Simulation summary

compound	symmetry	system	functional	γ_surf [J/m²]
Zr2Ir6B(111)	Fm-3m	18.6 Å slab	DFT-PBEsol	2.67
ZrCu2Ga(10-10)	P6_3/mmc	7.2 Å slab	DFT-PBEsol	2.26